DFT results

Formula	Symmetry	Theory	Result
ZnSc2O4 spinel	-	DFT-r2SCAN	lattice thermal conductivity along the a axis at 300 K from the Boltzmann transport equation with r2SCAN 15.25 W/m-K; phonon thermal conductivity along b at 300 K from r²SCAN Boltzmann transport calculations 15.25 W/m-K; c-axis κ_lat at 300 K from first-principles Boltzmann transport (r²SCAN) 15.25 W/m-K; thermal-conductivity-weighted median phonon mean free path at 300 K from r2SCAN BTE calculations 96.4 nm; isotopically pure average lattice thermal conductivity at 300 K (r2SCAN, BTE) 15.43 W/m-K; proportion of heat-carrying phonon scattering due to four-phonon interactions in an r2SCAN BTE calculation at 300 K 5.2 %
chalcopyrite-type CuPN2	-	an optimally tuned hybrid with spin-orbit coupling	calculated energy gap 3.8 eV
monoclinic Th2C2Te	C2/c, monoclinic	DFT-r2SCAN	shear modulus μ 49 GPa; Young's modulus 125 GPa
rhombohedral Ga3O3(PO4)	R3m, rhombohedral	r2SCAN+rVV10	E_f -2.3 eV atom⁻¹
wurtzite-stannite Cu2MgSiS4	-	a fit to the RPA's screening (on r2SCAN's bands)	inverse screening length μ 1.28 Å⁻¹
monoclinic Y6As5S	C2/m, monoclinic	isotropic Eliashberg theory in r2SCAN	Tc (isotropic Migdal–Eliashberg) 0.0 K
Hg2Ge2As3P	C2	r2SCAN+rVV10	calculated energy gap 0.0 eV
monoclinic calcium gallium oxide (CaGa4O7)	C2/c, monoclinic	DFT-HSE06	calculated Eg (direct) 4.45 eV; calculated band gap with SOC 4.45 eV; volumetric mass density 4.38 g/cm^3; energy relative to competing phases -21 meV atom⁻¹
trigonal Hg2SeS	P3m1, trigonal	Boltzmann equation in r2SCAN+rVV10	mean phonon Γ/ω at 300 K (r2SCAN BTE) 23.71 %
ZrMoN	P4/nmm	phonons alone in r2SCAN, at 300 K	r2SCAN electron mean free path at 300 K, including any spin-orbit correction 7.2 nm; phonon-limited electrical resistivity at 300 K 19.20 μΩ-cm
NdCuO2	R-3m	DFT-r2SCAN	lattice thermal conductivity along the a axis at 300 K from the Boltzmann transport equation with r2SCAN 7.16 W/m-K; phonon thermal conductivity along b at 300 K from r²SCAN Boltzmann transport calculations 7.16 W/m-K; c-axis κ_lat at 300 K from first-principles Boltzmann transport (r²SCAN) 6.21 W/m-K; thermal-conductivity-weighted median phonon mean free path at 300 K from r2SCAN BTE calculations 36.5 nm; isotopically pure average lattice thermal conductivity at 300 K (r2SCAN, BTE) 6.94 W/m-K; proportion of heat-carrying phonon scattering due to four-phonon interactions in an r2SCAN BTE calculation at 300 K 24.5 %
tetragonal MgCdGe2P4	I-4, tetragonal	strained cells' stresses (r2SCAN)	longitudinal elastic constant supplied to AMSET 122 GPa